First-principles data

Q: What does HSE06 give for spinel MgSc2Se4 [Fd-3m]?
A: The V/N is 24.9 Å³ per atom.

Q: What does r2SCAN give for tetragonal Y4Au3Li [P4/mmm, No. 123] (biaxial ε∥ = +1.2%, (001) plane)?
A: The V/N is 24.1 Å³ per atom.